Simulation summary

When gas-phase ligand exchange between Pt(CH₃)₂(CO)₂ and SiCl(CH₃)₃ to form Pt(CH₃)Cl(CO)₂ and Si(CH₃)₄ is calculated with PW6B95-D3(BJ)//ωB97X-D3(BJ) (remark: not checked against measurements), the reaction enthalpy at 298 K is 11.4 kJ/mol.

We ran HSE06-D3(BJ)//r2SCAN+rVV10 on the reaction O-Hf(C5H5)(NMe2)2* + H2O → O-Hf(C5H5)(NMe2)(OH)* + HNMe2 (co-reactant's ligand exchange; following O-H* + HfCp(NMe2)3 → O-Hf(C5H5)(NMe2)2* + HNMe2; the grafted Hf is bonded to two O of the surface) on a-InGaZnO₄ with 6.9 OH/nm² (1.16 nm² supercell) (remark: r2SCAN+rVV10 missed its lab check on barriers; a higher saddle may lie on the way; a lower path may exist; one patch of a glass that a learned potential made; the path ends above the lowest product, and the step's own rise may be far lower; the saddle may be that of another motion) and found that its overall barrier (largest rise from any state to a later one, desorption included) is 1.71 eV.

When an In atom (bonded to 6 O; 2.96 Å from the defect) at an O vacancy (charge +2; the missing O was bonded to 1 In and 2 Ga; nearest metals Ga at 1.9 Å, Ga at 2.3 Å, In at 2.5 Å, In at 3.0 Å and Ga at 3.2 Å) in a-InGaZnO (In:Ga:Zn = 2:3:1) is calculated with r²SCAN (remark: such values missed their lab check, which had only other elements; a learned potential made the glass), the quadrupole coupling C_Q of ¹¹⁵In is -188 MHz and the field-gradient asymmetry η is 0.85.

When Cl in fcc Cu: grain-boundary diffusion, Σ9 (221)[1-10] symmetric tilt is calculated with RPBE (remark: the same calculation in r2SCAN missed its lab check), the activation energy including any defect formation (along [1-10]) is 0.57 eV and the activation energy including any defect formation (along [11-4]) is 0.64 eV.

We ran DD-PBE0 on HSE06 geometries on the oxygen–selenium complex (O_As–Se_As) in zinc-blende gallium(III) arsenide (charge +1, spin 1/2, about Cs symmetry, nucleus: As with 4 Ga at 2.43 to 2.46 Å, 6.32 Å from the atom with the most spin) (remark: this charge is never the stable one; rough, as it's sensitive to the k-mesh) and found that its quadrupole coupling eQVzz/h of ⁷⁵As is 19.2 MHz.

When the band of the rock of CH2 bonded to C and Ir (mixed with the rock of CH3 bonded to C; 2 modes per cell) at the reacting site after the step ZnEt* → Zn* + Et* (earlier: ZnEt2 dissociates at its bond to Et) on pristine Ir(111) (1.0 nm² surface cell) is calculated with r2SCAN+rVV10 (remark: such values missed their lab check in r2SCAN+rVV10; noisy force constants; the product may have lower forms), the harmonic wavenumber of the band's lowest mode is 654 cm-1 and the harmonic wavenumber of the band's highest mode is 664 cm-1.

We ran RPBE ΔSCF on r2SCAN+rVV10 geometries on an O atom (bonded to 3 Pt of the surface) of the adsorbed product of the step OH* → O* + H* (earlier: OH is adsorbed alone) on bare Pt(111) (coverage 0.94 per nm²) (remark: the program warned about the relaxation's electronic state; the product may have lower forms) and found that its core-level O 1s binding energy (from the Fermi level, calibrated to one measured line) is 530.05 eV.

We ran HSE06 on r2SCAN geometries on an In atom (with a share of the trapped electrons; neighbours O at 2.07, 2.21, 2.21, 2.38 and 2.42 Å; nearest metal Ga at 2.86 Å; 1.81 Å from the defect) at an O vacancy with one H 3.7 Å away (charge -1; as H on metal; the missing O was bonded to 4 In; the metals nearest to the vacant site are Ga at 1.7 Å, In at 1.7 Å, In at 1.8 Å, In at 3.2 Å and Zn at 3.6 Å) in a-InGaZnO (In:Ga:Zn = 4:1:1) (remark: such values missed their lab check, which had only other elements; a learned potential made the glass; it may ionize in a larger cell; metals trap two of the electrons, and in HSE06 such forms are almost never as stable as charge +1; the sign means little, as η is near 1) and found that its quadrupole coupling C_Q of ¹¹⁵In is -139 MHz and its field-gradient asymmetry η is 0.92.

When (In, La) co-doped layered hexagonal AlN with 16.7% In and 16.7% La on the cation sites, layers held flat (0 GPa, Al₃₂In₈La₈N₄₈ quasirandom supercell, single configuration) is calculated with GGA-PBEsol (remark: not checked against measurements), the lattice constant a is 3.522 Å and the lattice constant c is 4.612 Å.

When a Si atom (in Cl2HSi; bonded to H and 2 Cl, and to O of the surface) of reacted SiHCl3 (split into Cl2HSi (on O) and Cl (on La)) on hydroxylated hexagonal La₂O₃(0001) surface at a coverage of 10.0 OH nm⁻² (coverage = 0.83/nm2) is calculated with r2SCAN on r2SCAN+rVV10 geometries (remark: one of several forms of this termination; the surface is metastable, as it has a lower form; other products may be lower; a little less sure, as it converged slowly), the Bader charge of Si (with the core hole, counting its charge) is 2.50 e and the adsorbate's gain of Bader electrons with the core hole (which overstates the charge transfer) is 0.33.

When the gas-phase reaction Ru(C2H5)Cp(CO)2 + SiH3NHSiH3 → Ru(N(SiH3)2)Cp(CO)2 + C2H6 (second reactant: a molecular model of an imide bridge; surface modeled: silicon nitride) is calculated with PBE0-D3(BJ) on a saddle from the learned potential OrbMol-v2 (remark: not checked against measurements; DFT didn't confirm this saddle), the transition-state electronic energy relative to the separated reactants (singlet path, step 2 of 2) is 197.6 kJ/mol.

We ran r²SCAN on the silicon–vacancy complex (Si_C–V_C) in 4H-silicon carbide (No. 186) (h and k C sites, moment 1 μB for q = +1 and 0 μB for q = 0, metastable structure for q = +1) and found that its mass-weighted displacement ΔQ between the charge states (+1/0) is 1.76 amu^½ Å and its largest displacement of an atom between the charge states (+1/0) is 0.19 Å.

We ran HISS on an Al dangling bond (backed by three N) with added NH2 near the interface of Si3N4 on the polar faces of Al0.25Ga0.75N (0.7 Å from interface 1 on the Al₀.₂₅Ga₀.₇₅N side, metal-face Al₀.₂₅Ga₀.₇₅N(0001) in contact with Si₃N₄) (remark: one site in one model; the site was built around H, so may be tight; a lower structure may be missing; its depth differs with its charge; not checked against measurements) and found that its binding energy (positive if bound) relative to a free NH2 radical (charge 0 before and after) is 3.74 eV, its binding energy (positive if bound) relative to a free NH2 radical (Fermi level at the VBM of Al0.25Ga0.75N) is 0.04 eV, its binding energy (positive if bound) relative to a free NH2 radical (Fermi level at mid-gap of Al0.25Ga0.75N) is 2.34 eV and its binding energy (positive if bound) relative to a free NH2 radical (Fermi level at the CBM of Al0.25Ga0.75N) is 3.74 eV.

When the indium–nitrogen complex (In_Hf–N_O) in m-hafnia (charge +3, spin 1/2, on the O site with 3 Hf at a mean 2.08 Å, about C1 symmetry, nucleus: Hf with 7 O at 2.03 to 2.31 Å, 3.1 Å from the atom with the most spin) is calculated with r2SCAN on HSE06 geometries (remark: the isotropic part lacks core polarization), the isotropic ¹⁷⁷Hf hyperfine coupling a is 23.1 MHz and the axial ¹⁷⁷Hf hyperfine coupling b (A∥ = a + 2b) is 1.98 MHz.

When the etch step CHF3(g) → CF2 (near the surface, with no covalent bond to it) + F (on 2 Zr) + H (on 1 O) (CHF3 breaking its C-F bond) on bare monoclinic ZrO2(001) (1.07 nm² cell) is calculated with HSE06-D3(BJ)//r2SCAN+rVV10 (remark: not checked against measurements; the surface is metastable, as it has a lower form), the adsorption energy before reaction (negative if bound) is -0.50 eV and the reaction energy (from the separated reactants to the product) is -0.25 eV.

When an O atom (bonded to 1 Ga and 3 Zn; 3.74 Å from the defect) at interstitial H (charge -1; as a hydroxyl; nearest metals Zn at 2.4 Å, Zn at 2.5 Å, Zn at 2.5 Å, Zn at 2.6 Å and Ga at 2.8 Å) in amorphous Ga-Zn-O with Ga:Zn = 1:5 is calculated with LAK on r2SCAN geometries (remark: such values missed their lab check; a learned potential made the glass; metals trap two of the electrons, and in HSE06 such forms are almost never as stable as charge +1; includes a lasting rearrangement of the glass), the quadrupole coupling C_Q of ¹⁷O is -1.79 MHz.

When Bi on N's site at the intrinsic stacking fault on (111) in AlN (F-43m) (charge 0, relative to its site in the bulk) is calculated with PBEsol on rescaled r2SCAN geometries (VASP) (remark: not checked against measurements), the site energy (0.3 Å from the fault's middle towards the anion face, in hexagonal stacking) is 0.322 eV, the site energy (2.2 Å from the fault's middle towards the cation face, in hexagonal stacking) is 0.060 eV and the site energy (4.7 Å from the fault's middle towards the cation face, in cubic stacking) is -0.163 eV.

We ran r²SCAN on Au at the N position in Mo1 N1 (#62) (remark: not checked against measurements; the perfect host can distort, which makes this less sure) and found that its solution energy (against bulk Au and N2) is 7.51 eV.

When Ti on the Al site at the coincidence interface between RuAl(110) and O-terminated α-quartz SiO₂(0001) (most stable site, solute coverage 1 atom per 1.26 nm², 10:6 coincidence cell, 0° rotation, SiO₂ strained 1.1% and -1%) is calculated with r²SCAN (remark: an idealized interface, with no sites tried inside the SiO2; the partner has distorted; may not be fully relaxed; the host has moments that may be an artifact; the interface was relaxed in a higher electronic state), the shortest Ti-O distance from the solute is 2.01 Å, the shortest Ti-Ru distance from the solute is 2.50 Å, the Bader charge of the Ti solute is 1.73 e and the Voronoi volume of the Ti solute is 13.5 Å³.

We ran HSE06-D3(BJ)//r2SCAN+rVV10 on the reaction Zr* + 4 F* + 2 Ga(NMe2)3(g) → Zr vacancy + ZrF2(NMe2)2(g) + 2 GaF(NMe2)2(g) at a top Zr atom (originally bonded to 6 F) on β-ZrF₄ (-111) surface (1.80 nm² supercell) (remark: r2SCAN+rVV10 missed its lab check on which materials etch) and found that its overall reaction energy per atom removed is 3.24 eV.

We ran r²SCAN on V_P at the In core of the Lomer edge dislocation in cubic InP (indium(III) phosphide) (No. 216) (Burgers vector 1/2⟨110⟩, line along ⟨110⟩, glide plane (001), core structure: 5/7 ring, one defect per 16.7 Å of line) (remark: the crystal between the cell's cores is strongly sheared) and found that its distance of its best site from the core's centre (charge +1) is 3.9 Å and its excess Voronoi volume of its best site in the clean core (charge +1) is -5.5 %.

When Sc-doped wurtzite Zn₀.₆₇Mg₀.₃₃O with Sc on 8.33% of cation sites and charge-compensating vacancies on 4.17% of cation sites (unstressed single-domain crystal, disorder represented by a single Zn₂₆Mg₁₆Sc₄O₄₈ quasirandom cell) is calculated with HSE (remark: not checked against measurements; functionals disagree widely), the piezoelectric constant e33 is 1.92 C/m².

When wurtzite GaN with Ca on 16.7% of the cation sites and Si on 16.7% of the cation sites ((0001) film at -2% biaxial strain, one quasi-random Ga32Ca8Si8N48 cell, uniform polarization reversal through the layered hexagonal structure) is calculated with HSE06 on r2SCAN+rVV10 geometries (remark: not checked against measurements), the switching barrier is 529.9 meV per formula unit.

When MeCp-precovered Ru(0001) (1.9 ligands/nm²) with adsorbed (CH₃)₃CNH₂ (supercell area of 1.59 nm²) is calculated with r2SCAN+rVV10//rev-vdW-DF2 (remark: the same calculation in rev-vdW-DF2 missed its lab check on clean surfaces), the adsorption energy (negative if bound) is -1.27 eV.

We ran LC-ωPBE-D3(BJ)/SMD//B3LYP-D4 with no outer waters on the aqueous conversion of [Ti(H2PO4)(OH)(H2O)4]⁺ (octahedral, doublet, ligand bound by 1 phosphoryl O, protonated at phosphoryl O ×2) to [Ti(H2PO4)(OH)(H2O)3]⁺ (square pyramidal, doublet, ligand bound by 1 phosphoryl O, protonated at phosphoryl O ×2) (balanced by liquid water; ligand, in any protonation state: phosphate) (remark: not checked against measurements) and found that its standard Gibbs energy change at 25 °C is 13.0 kJ/mol.

We ran r2SCAN+rVV10 on an MFM capacitor at 0 V (ferroelectric: Pca21 Hf₀.₅Zr₀.₅O₂ (001), both electrodes: Co-terminated CoSi₂ (001)) (single-domain ordered alloy with 8 cation layers, abrupt contacts to fluorite-type CoSi₂ strained to the film's lattice, zero of polarization at cubic fluorite) (remark: not checked against measurements; the electrode is strained by up to 5.1%) and found that its out-of-plane electric field in the film (negative if it opposes the polarization) is 9.1 MV/cm.

When antipolar orthorhombic (Pbca) ZrO₂ doped with 6.25 cat.% Sn (Zr₃₀Sn₂O₆₄ SQS supercell, one configuration, matched to the polar phase's (001) plane at -2% biaxial strain, own lowest-energy orientation) is calculated with r²SCAN (remark: not checked against measurements), the shortest edge of the pseudocubic cell is 4.966 Å, the middle edge of the pseudocubic cell is 5.191 Å and the longest edge of the pseudocubic cell is 5.267 Å.

We ran rev-vdW-DF2//r2SCAN+rVV10 on the removal of one surface atom as GaCl3(g) on GaN(0001) with 75% of the surface Ga atoms terminated by OH and 25% by H₂O, after replacement of 5.7 OH/nm² with Cl (1.05 nm² supercell) (remark: not checked against measurements; a rebuilt layer, which a real surface needn't reach; an upper bound; the polar slab has an unscreened field; the starting surface has a lower form) and found that its removal energy (at the easiest site found, with any ligands taken from the surface) is 5.30 eV.

We ran RPBE on a single Hf atom adsorbed at a close-packed step of Al(100) (remark: the same calculation in r2SCAN+rVV10 missed its lab check on metal adatoms; the adatom is metastable, as it's lower once it enters or rearranges the surface) and found that its adsorption energy at the step's foot, from the free atom (negative if bound) is -4.644 eV.

We ran r2SCAN+rVV10 on Mg/Nb co-substituted ZrO₂ (monoclinic, P21/c) with cation fractions of 6.25% and 12.5%, respectively (0 GPa, Zr₂₆Nb₄Mg₂O₆₄ quasirandom supercell, single configuration) (remark: not checked against measurements) and found that its mean optical permittivity is 4.98.

We ran rev-vdW-DF2//r2SCAN+rVV10 on the reaction La* + 3 Cl* + 2 H2(g) → La vacancy + LaH2Cl(g) + 2 HCl(g) at a top La atom (originally bonded to 8 Cl) on LaCl₃ (10-10) surface (1.96 nm² supercell) (remark: r2SCAN+rVV10 missed its lab check on which materials etch) and found that its overall reaction energy per atom removed is 9.37 eV.

When the reaction Si3H8* → SiH3SiH2* + SiH3* on Ni/Si-terminated NiSi(111) precovered with 1.9 (EtCp) per nm² (supercell area of 1.54 nm²) is calculated with rev-vdW-DF2 (remark: the barrier may be too high, as the path starts above the reactants' lowest state; the saddle has no imaginary mode on a rigid slab; an earlier saddle may be higher), the Si-Si distance in the transition state (breaking bond) is 3.15 Å, the net Bader charge on the adsorbate in the transition state is -0.55 e and the zero-point correction to the forward barrier is 0.00 eV.